Calculated properties

When a 5-atom Ag cluster on TiN(111), with a full layer of O in the places of the next N (lowest heaped or upright form) is calculated with r2SCAN+rVV10 (remark: an idealized termination), the shortest Ag-Ag distance within the cluster is 2.61 Å, the shortest distance to a surface O atom is 2.24 Å, the net Bader charge on the cluster is 0.82 e, the net Hirshfeld spin moment on the cluster is 0.0 μB and the adhesion energy against the free cluster frozen in this shape (positive if bound) is 2.71 eV.